We ran r2SCAN on PrNiZn (space group P$\bar{6}$2m) and found that its energy of formation is -0.33 eV per atom.
When Ca$_2$LaNi$_9$ (space group R$\bar{3}$m) is calculated with r2SCAN, the states at the Fermi level per eV per atom of its element (Ca 3d) is 0.15, the states at the Fermi level per eV per atom of its element (La 5d) is 0.32, the states at the Fermi level per eV per atom of its element (La 4f) is 0.045 and the states at the Fermi level per eV per atom of its element (Ni 3d) is 0.62.